DFT results

Calculations on the reaction Ru(cymene)(chd) → Ru(cymene)* + chd (with further changes of bonds; Ru(cymene)(chd) = (1,3-cyclohexadiene)(p-cymene)ruthenium) on a-SiO₂ slab with 4.1 surface OH per nm² (in-plane cell area 1.45 nm², pressure of the gas 10 Pa) with transition-state theory on rev-vdW-DF2//r2SCAN+rVV10 (remark: this method missed its lab check on sticking probabilities; a lower path may exist; one patch of a glass that a learned potential made; other bonds change too; the adsorbed product is no minimum; the products lie above the transition state; the saddle may be that of another motion; the slab has a lower form; with estimated vibrations) yield a log10(net TOF / s⁻¹) at 150 °C, without competing reactions of -11.5, a log10(net TOF / s⁻¹) at 250 °C, without competing reactions of -9.5, a log10(net TOF / s⁻¹) at 350 °C, without competing reactions of -8.3 and a log10(net TOF / s⁻¹) at 450 °C, without competing reactions of -7.5.